DFT results

Calculations on the (010) surface of GaAl3As3Sb (space group Cm) (6.1 Å film) with DFT-LDA yield an average nearest-neighbor distance of 2.455 angstrom, a film thickness t from the outermost nuclear positions of 4.827 angstrom and a shortest nearest-neighbor distance of 2.398 angstrom. With DFT (PBE), we obtain for the ordered Zr0.5Ti0.5O2(1 1 0) surface (space group Pmc2_1, No. 26) (3.6 Å thin film) an average nearest-neighbor distance of 1.886 angstrom, a film thickness t from the outermost nuclear positions of 2.528 angstrom and a shortest nearest-neighbor distance of 1.844 angstrom. Calculations on the fct CoPt(1 1 0) surface (7.6 Å thin film) with DFT (PBE) yield an average nearest-neighbor distance of 2.568 angstrom, a film thickness t from the outermost nuclear positions of 5.689 angstrom and a shortest nearest-neighbor distance of 2.548 angstrom. With DFT (PBE), we obtain for a film, in (100) orientation, of niobium tungsten oxide (NbWO4) (approximately 11 Å in thickness, {110}-oriented in the parent tetragonal frame, sulfur in place of the outermost oxygen) an average nearest-neighbor distance of 2.047 angstrom, a thickness d from the bottommost to the topmost atom of 11.26 angstrom and a substituent–host NN distance in the slab of 2.410 angstrom. With DFT (PBEsol), we obtain for a film, in (10-10) orientation, of molybdenum carbide (MoC) (≈8 Å thick, C → P substitution at the outermost C sites) an average nearest-neighbor distance of 2.170 angstrom, a thickness d from the bottommost to the topmost atom of 7.628 angstrom and a substituent–host NN distance in the slab of 2.482 angstrom. Calculations on a sheet of 2H-WS2 (space group P63/mmc) (1 layer) with r2SCAN+D3(BJ) yield an average nearest-neighbor distance of 2.407 angstrom, a thickness d from the bottommost to the topmost atom of 3.124 angstrom and a unit-cell edge length a of 3.172 angstrom. With r2SCAN meta-GGA, we obtain for the In3PAsSb(0 1 0) surface (space group Cm, No. 8) (6.5 Å thin film) an average nearest-neighbor distance of 2.612 angstrom, a film thickness t from the outermost nuclear positions of 5.143 angstrom and a shortest nearest-neighbor distance of 2.521 angstrom. With DFT (PBEsol), we obtain for a (1 1 0)-oriented surface of LiIrGa2 intermetallic (space group Fm-3m, No. 225) (4.3 Å thin film) an average nearest-neighbor distance of 2.545 angstrom, a film thickness t from the outermost nuclear positions of 2.806 angstrom and a shortest nearest-neighbor distance of 2.469 angstrom. With r2SCAN meta-GGA, we obtain for the Laves phase Mg2Cu3Si(10-10) surface (4.3 Å thin film) an average nearest-neighbor distance of 2.522 angstrom, a film thickness t from the outermost nuclear positions of 2.862 angstrom and a shortest nearest-neighbor distance of 2.385 angstrom. Calculations on the (10-10) surface of hcp Mg (space group P63/mmc) (16.5 Å film) with DFT (PBEsol) yield an average nearest-neighbor distance of 3.123 angstrom, a film thickness t from the outermost nuclear positions of 14.43 angstrom and a shortest nearest-neighbor distance of 3.115 angstrom. Calculations on a (1 0 0)-oriented surface of MgAg3 intermetallic (space group I4/mmm, No. 139) (6.1 Å thin film) with DFT (PBEsol) yield an average nearest-neighbor distance of 2.842 angstrom, a film thickness t from the outermost nuclear positions of 4.152 angstrom and a shortest nearest-neighbor distance of 2.820 angstrom. Calculations on the (110) surface of Ta2V (space group I4/mmm) (6.7 Å film) with DFT (PBEsol) yield an average nearest-neighbor distance of 2.643 angstrom, a film thickness t from the outermost nuclear positions of 4.368 angstrom and a shortest nearest-neighbor distance of 2.627 angstrom.